Calculated properties

crystal & system & functional & remark & impurity-induced excess boundary resistance (resistance × area) [fΩ m²] & area-specific resistance [fΩ m²] & average electron reflection coefficient [%] & specific Landauer conductance (per unit area) [×10¹⁵ S/m²] \\
\hline
Mg-doped Σ5 (210)[001] symmetric tilt grain boundary in bcc W & substituting for W, 1.11 solute atoms per nm² & LAK + Landauer transport & the same calculation in r2SCAN missed its lab check on pure metals' clean boundaries; may not be converged & 0.18 & 1.77 & 56.9 & 0.3217 \\